Compound	Symmetry	System	Functional	Remark	Result
bare Rh(111)	-	band of the C-H stretch of CH3 bonded to two Rh (the lower in wavenumber of 2 such; one mode per cell) at the reacting site before the step Me* + H* → CH4 (earlier: CH4 dissociates at a bond to H), 1.0 nm² cell	r²SCAN+rVV10	such values missed their lab check in r2SCAN+rVV10	harmonic wavenumber 2423 cm-1; anharmonic frequency (Morse estimate) 2288 cm-1; harmonic frequency ω of the deuterated analog (D for H) 1766 cm-1
a-InGaZnO4 terminated by OH at an areal density of 6.9 nm⁻²	-	band of the Si-H stretch of SiH3 bonded to O (the highest in wavenumber of 3 such; one mode per cell) at the reacting site before the step O-H* + O-SiH3* → (O)2SiH2* + H2 (earlier: SiH3(NiPr2) binds at O-H and loses NiPr2 as HNiPr2), 1.2 nm² cell	rev-vdW-DF2	such values missed their lab check in r2SCAN+rVV10; one small patch, and a learned potential made the glass	harmonic wavenumber 2162 cm-1
β-Si3N4(0001) with 6.0 NH2 and 6.0 NH per nm²	-	band of the symmetric Si-N stretch of N bonded to Hf and two Si (mixed with the Si-N stretch of NH bonded to Hf and Si; one mode per cell) at the reacting site after the step N-H* + N-Hf(NH2)3* → (N)2Hf(NH2)2* + NH3 (earlier: HfCl4 binds at N-H and loses Cl as HCl, then NH3 replaces the grafted group's Cl with NH2, releasing HCl (three times)), 1.5 nm² cell	rev-vdW-DF2	such values missed their lab check in r2SCAN+rVV10; the product may have lower forms	harmonic wavenumber 803 cm-1
α-cristobalite SiO2(101) surface with 4.9 single silanol groups per nm²	-	band of the bend of OH bonded to Si (the higher in wavenumber of 2 such; one mode per cell) at the reacting site before the step Al-O-H* + Hf(NMe2)4 → Al-O-Hf(NMe2)3* + HNMe2 (earlier: AlMe3 monomer binds at O-H and loses Me as CH4, then H2O replaces the grafted group's Me with OH, releasing CH4 (twice)), 1.6 nm² cell	rev-vdW-DF2	such values missed their lab check in r2SCAN+rVV10	harmonic wavenumber 1074 cm-1
clean Mo(110)	-	band of the symmetric N-C stretch of CH3 bonded to N (one mode per cell) at the reacting site before the step NMe2* + H* → HNMe2 (earlier: HNMe2 dissociates at a bond to H), 1.1 nm² cell	rev-vdW-DF2	such values missed their lab check in r2SCAN+rVV10	harmonic wavenumber 895 cm-1
HfSiO4	I41/amd	Ti on Hf's site next to interstitial H, charge 0, C1 symmetry, local vibrational mode: the highest of 3, mainly a stretch of O-H	HSE06 at r²SCAN's lattice	-	harmonic wavenumber 3469 cm-1
otherwise pristine 2×1-reconstructed silicon (001) surface	-	band of the bend of SiH bonded to three Si (2 modes per cell) at the reacting site before the step Br* + H* → HBr(g) (at the two atoms of one dimer (Si-Br and Si-H)), 2.4 nm² cell	PBEsol	-	harmonic freq. (intensity-weighted avg.) 586 cm-1
4H-SiC	P63mc, no. 186	complex of Si on the C site and a S dopant on a C site, 4H polytype, charge 0, C1 symmetry, local vibrational mode: the highest of 3, in a phonon gap	PBEsol at r²SCAN's lattice	its lab check passed, but had no case like this	harmonic wavenumber 666 cm-1
ZnS(110) (B3 structure) with a partially dissociated H2S layer (1:1 with surface Zn, one-third present as SH + H)	-	band of the scissor of SH2 bonded to Zn (the higher in wavenumber of 2 such; one mode per cell) at the reacting site after the step S-H* + SiMe3(NMe2) → S-SiMe3* + HNMe2, 1.2 nm² cell	PBEsol	the product may have lower forms	harmonic wavenumber 1110 cm-1
Ge	-	complex of a substitutional C atom and a substitutional Bi atom, at the measured lattice, charge +1, C3v symmetry, local vibrational mode: the highest of 2, 2-fold degenerate	RPBE	-	ω_harm (64-site cell, 1 k-point) 544 cm-1
hydroxylated m-ZrO2(001) with 7.5 bridging OH/nm²	-	band of the antisymmetric Zr-O stretch of O bonded to Hf and two Zr (mixed with the skeletal bend at Hf bonded to three Cl and three O; one mode per cell) at the reacting site after the step O-H* + HfCl4 → O-HfCl3* + HCl, 1.1 nm² cell	r²SCAN+rVV10	such values missed their lab check in r2SCAN+rVV10; the product may have lower forms; less sure, as it couples to atoms that were held	harmonic wavenumber 565 cm-1
clean Ru(0001)	-	band of the symmetric C-H stretch of CH3 bonded to C (2 modes per cell) at the reacting site after the step Cu(acac)2 → Cu(acac)* + acac*, 1.0 nm² cell	r²SCAN+rVV10	such values missed their lab check in r2SCAN+rVV10; the product may have lower forms	harmonic freq. (intensity-weighted avg.) 3011 cm-1; anharmonic frequency (Morse estimate) 2883 cm-1; harmonic frequency ω of the deuterated analog (D for H) 2164 cm-1
hexagonal La2O3	-	complex of a Si dopant on a La site and a Si dopant on a La site, charge 0, C1 but nearly Cs symmetry, local vibrational mode: the 2nd highest of 6, mainly a stretch of O-Si	PBEsol at r²SCAN's lattice	its lab check passed, but had no case like this	harmonic wavenumber 802 cm-1
GaN	-	complex of a P dopant on a N site and a F dopant on a N site, charge +2, Cs symmetry, local vibrational mode: the 3rd highest of 4, in a phonon gap	PBEsol at r²SCAN's lattice	its lab check passed, but had no case like this	ω_harm (72-site cell, 1 k-point) 443 cm-1
clean W(110)	-	band of the antisymmetric C-H stretch of CH3 bonded to C (the lower in wavenumber of 2 such; 2 modes per cell) at the reacting site after the step Ru(dmbd)(CO)3 → Ru(dmbd)(CO)2* + CO* (dmbd = 2,3-dimethylbutadiene), 1.1 nm² cell	PBEsol	such values missed their lab check in r2SCAN+rVV10; the product may have lower forms	harmonic freq. (intensity-weighted avg.) 2974 cm-1
hydroxylated α-Al2O3(0001) (15.3 bridging OH/nm²)	-	band of the C-C stretch of CH2 bonded to C and Si (mixed with the C-C stretch of CH3 bonded to C; rock of CH3 bonded to C; the lower in wavenumber of 2 such; one mode per cell) at the reacting site after the step O-H* + Si(nPr)Cl3 → O-Si(nPr)Cl2* + HCl, 1.4 nm² cell	r²SCAN+rVV10	such values missed their lab check in r2SCAN+rVV10; the product may have lower forms	harmonic wavenumber 907 cm-1; harmonic frequency ω of the deuterated analog (D for H) 720 cm-1